{"compound": "c-Si", "system": "defect pair of a vanadium interstitial defect and Au at a substitutional site, q = -1, S = 3/2, approximately C_3v symmetry", "method": "r2SCAN on HSE06 geometries", "remark": "sensitive to the k-mesh", "total net spin on gold atoms [electrons]": -0.05, "total net spin on silicon atoms [electrons]": 0.81, "total net spin on vanadium atoms [electrons]": 2.24}